{"compound": "Au2P2SSe3", "space_group": "P1", "method": "HSE06+D3(BJ)", "energy of mixing from AuPS2 and AuPSe2 in the Cm structure [meV/atom]": 11.37}